We ran DFT-LDA on polar orthorhombic (Pca21) Hf0.5Zr0.5O2 with La on 6.25% of the cation sites, Ge on 3.12% of the cation sites and compensating vacancies on 1.56% of the O sites (stress-free, one quasi-random Zr15Hf14La2GeO63 cell, uniform polarization reversal with the polar and spacer layers swapping roles) (remark: the same calculation in r2SCAN+rVV10 missed its lab check; includes an atom's hop to another site; real films switch at far lower fields) and found that its intrinsic switching field from the maximum slope of the energy path, forward is 15.1 MV/cm and its intrinsic Ec from the steepest slope of the path (backward) is 8.1 MV/cm.